crystal & system & theory & remark & result \\
\hline
In-Ga-Zn oxide (amorphous, 1:3:6 metal atomic ratio) & O atom (bonded to 1 Ga and 2 Zn; 2.38 Å from the defect) at an O vacancy (charge +2; the missing O was bonded to 2 Ga and 1 Zn; nearest metals Ga at 1.8 Å, Zn at 1.9 Å, Ga at 2.7 Å, In at 3.1 Å and Zn at 3.1 Å) & LAK on r2SCAN geometries & such values missed their lab check; a learned potential made the glass & ¹⁷O QCC (C_Q) -4.19 MHz \\
In-Ga-Zn oxide (amorphous, 1:3:2 metal atomic ratio) & O atom (bonded to 3 Ga; 3.36 Å from the defect) at an O vacancy (charge +2; the missing O was bonded to 2 Ga; nearest metals Ga at 1.6 Å, Ga at 2.7 Å, Zn at 2.8 Å, Ga at 3.1 Å and In at 3.5 Å) & LAK on r2SCAN geometries & such values missed their lab check; a learned potential made the glass; includes a lasting rearrangement of the glass & ¹⁷O QCC (C_Q) 6.04 MHz \\
In-Ga-Zn oxide (amorphous, 10:1:1 metal atomic ratio) & O atom (bonded to 3 In and 1 Zn at 2.02 to 2.33 Å), defect-free, quenched sample 5 & r2SCAN & such values missed their lab check; a learned potential made the glass & ¹⁷O QCC (C_Q) 2.19 MHz; ηQ 0.82 \\
In-Ga-Zn oxide (amorphous, 2:1:3 metal atomic ratio) & O atom (bonded to 3 In at 2.03 to 2.08 Å), defect-free, quenched sample 4 & HSE06 on r2SCAN geometries & such values missed their lab check; a learned potential made the glass & ¹⁷O QCC (C_Q) 4.94 MHz \\
amorphous In-Zn oxide (In:Zn = 1:5) & O atom (bonded to 4 Zn at 1.92 to 2.11 Å) (the lower in coupling of 2 such), defect-free, quenched sample 6 & HSE06 on r2SCAN geometries & such values missed their lab check; a learned potential made the glass; the sign means little, as η is near 1 & ¹⁷O QCC (C_Q) 2.44 MHz \\
In-Ga-O in the amorphous phase (In:Ga at. ratio 1:2) & O atom (bonded to 1 In and 2 Ga; 3.59 Å from the defect) at interstitial H (charge -1; as a hydroxyl; nearest metals Ga at 2.3 Å, Ga at 2.4 Å, Ga at 2.6 Å, Ga at 3.0 Å and In at 3.3 Å) & LAK on r2SCAN geometries & such values missed their lab check; a learned potential made the glass; metals trap two of the electrons, and in HSE06 such forms are almost never as stable as charge +1 & ¹⁷O QCC (C_Q) 5.18 MHz \\
In-Ga-Zn oxide (amorphous, 1:1:2 metal atomic ratio) & O atom (bonded to 3 In and 1 Zn; 3.10 Å from the defect) at an O vacancy (charge 0; the missing O was bonded to 2 In, 1 Ga and 1 Zn; nearest metals Ga at 1.6 Å, In at 1.9 Å, Zn at 2.3 Å, In at 2.7 Å and Ga at 3.0 Å) & HSE06 on r2SCAN geometries & such values missed their lab check; a learned potential made the glass; includes a lasting rearrangement of the glass & ¹⁷O QCC (C_Q) -3.08 MHz \\
In-Zn-O in the amorphous phase (In:Zn at. ratio 5:1) & O atom (bonded to 4 In; 3.48 Å from the defect) at interstitial H (charge -1; as a hydroxyl; nearest metals Zn at 2.5 Å, In at 2.7 Å, In at 2.9 Å, In at 2.9 Å and In at 3.1 Å) & r2SCAN & such values missed their lab check; a learned potential made the glass; it may ionize in a larger cell; metals trap two of the electrons, and in HSE06 such forms are almost never as stable as charge +1; includes a lasting rearrangement of the glass & ¹⁷O QCC (C_Q) -2.34 MHz; ηQ 0.72 \\
In-Ga-O in the amorphous phase (In:Ga at. ratio 1:1) & O atom (bonded to 2 In and 2 Ga; 3.89 Å from the defect) at interstitial H (charge -1; as a hydroxyl; nearest metals Ga at 2.3 Å, Ga at 2.6 Å, In at 2.6 Å, Ga at 2.6 Å and In at 2.7 Å) & r2SCAN & such values missed their lab check; a learned potential made the glass; metals trap two of the electrons, and in HSE06 such forms are almost never as stable as charge +1; includes a lasting rearrangement of the glass & ¹⁷O QCC (C_Q) -2.08 MHz; ηQ 0.50 \\
In-Ga-Zn oxide (amorphous, 3:2:1 metal atomic ratio) & O atom (bonded to 1 In and 2 Ga; 2.93 Å from the defect) at an O vacancy holding one H (charge +1; as H on metal; the missing O was bonded to 1 In, 1 Ga and 1 Zn; nearest metals Ga at 1.7 Å, In at 2.0 Å, Zn at 3.2 Å, Ga at 3.2 Å and In at 3.7 Å) & r2SCAN & such values missed their lab check; a learned potential made the glass; includes a lasting rearrangement of the glass & ¹⁷O QCC (C_Q) 5.52 MHz; ηQ 0.51 \\
In-Zn-O in the amorphous phase (In:Zn at. ratio 1:1) & O atom (bonded to 4 Zn at 1.93 to 2.11 Å), defect-free, quenched sample 5 & r2SCAN & such values missed their lab check; a learned potential made the glass & ¹⁷O QCC (C_Q) -3.79 MHz; ηQ 0.26 \\
In-Zn-O in the amorphous phase (In:Zn at. ratio 1:2) & O atom (bonded to 3 In and 1 Zn; 3.10 Å from the defect) at an O vacancy holding one H (charge -1; as H on metal; the missing O was bonded to 4 Zn; nearest metals Zn at 1.8 Å, Zn at 1.8 Å, Zn at 2.0 Å, Zn at 2.1 Å and Zn at 2.9 Å) & HSE06 on r2SCAN geometries & such values missed their lab check; a learned potential made the glass; it may ionize in a larger cell; metals trap two of the electrons, and in HSE06 such forms are almost never as stable as charge +1 & ¹⁷O QCC (C_Q) 1.69 MHz \\